Computed values

The (010) surface of LuNbO4 in P2/c, no. 13 (outermost layer 2 O, subsurface Lu, from the bulk band edges) was studied in r²SCAN, where its electron affinity equals 3.98 eV.

Within r²SCAN, the (001) surface of SrAu2Ge2 in I4/mmm, no. 139 (outermost layer a half-occupied layer of Au, subsurface Ge) is found to have a tensile surface stress averaged over directions of 0.2 N/m.

Sn on In's site in Sr2InTaO6 in P21/c was studied in DD-RSH-CAM, where its transition level above valence band (+1/-1) equals 5.54 eV and its transition level below conduction band (+1/-1) equals 1.70 eV.

A missing tellurium atom in LaGaTe2 in P21/m, no. 11 (atomic position 2e: 0.72, 0.25, 0.93) was studied in r²SCAN+rVV10 with HSE06 band edges, where its unpaired electrons (charge +2) equals 0.00, its unpaired electrons (charge +1) equals 1, its unpaired electrons (charge 0) equals 0.00 and its unpaired electrons (charge -3) equals 1.

Within r²SCAN, a neutral missing nitrogen atom in LaFe2AsN in Cmcm, no. 63 (at the N-rich extreme) is found to have a unrelaxed formation energy of 3.23 eV and a change of net moment of 0.0 μB.

Within r²SCAN with HSE06 band edges, sulfur-site nitrogen in ordered Ge0.5Si0.5S2 in I-4, no. 82 (at the chemical potential limit most favorable to the defect) is found to have a formation energy with Fermi level in mid gap of 2.36 eV.

Within HSE, the (001) surface of Bi2InCrO6 in P21/c, no. 14 (outermost layer BiO, subsurface O, from the bulk band edges) is found to have an electron affinity of 2.15 eV.

The (001) surface of Nb7P4 in C2/m, no. 12 (outermost layer a half-occupied layer of Nb, subsurface NbP and, on the other side, outermost layer a half-occupied layer of Nb, subsurface Nb and Nb) was studied in r²SCAN, where its mean surface energy equals 2.20 J/m² and its mean tensile surface stress averaged over directions equals 1.2 N/m.

The (001) surface of PtSnS4 in P2/m, no. 10 (outermost layer S, subsurface S and PtSn, from the bulk band edges) was studied in HSE, where its ionization potential equals 6.55 eV.

A missing sulfur atom in ordered Mg0.25Hg0.25Zn0.5S in I-42m, no. 121 was studied in HSE, where its transition level above valence band (+2/0) equals 1.22 eV and its transition level below conduction band (+2/0) equals 1.46 eV.

Hafnium-site calcium in baddeleyite-type HfO2 was studied in r²SCAN (remark: the host may rearrange around Ca_Hf(0)), where its metastable transition level above valence band (0/-1) equals 0.52 eV.

Within r²SCAN with HSE06 band edges, a missing phosphorus atom in Sr3Al2P4 in C2/c, no. 15 (Wyckoff site 8f, x = 0.16, y = 0.08, z = 0.58) is found to have a unpaired electrons (charge +3) of 0.00, a unpaired electrons (charge +2) of 1, a unpaired electrons (charge +1) of 0.00, a unpaired electrons (charge 0) of 1 and a unpaired electrons (charge -1) of 0.00.

The (010) surface of ZnVSF5 in P-1, no. 2 (outermost layer a half-occupied layer of V, subsurface 3 F) was studied in r²SCAN, where its surface energy equals 0.41 J/m².

Within r²SCAN, the (01-2) surface of ZnVO3 in P-1 (ending in 2 O over ZnV, 2 O and VO2) is found to have a surface energy of 1.08 J/m².

Within r²SCAN, indium-site magnesium complexed with phosphorus-site nitrogen in InP is found to have a binding energy (positive if they attract) (Mg_In(-1) + N_P(0) → Mg_In–N_P(-1)) of 0.37 eV.

Within r²SCAN+rVV10, C8H5CuN7O2 in P-1, no. 2 is found to have an energy above hull of 350 meV/atom, a cohesive energy of 5.06 eV/atom and a density of 1.97 g/cm³.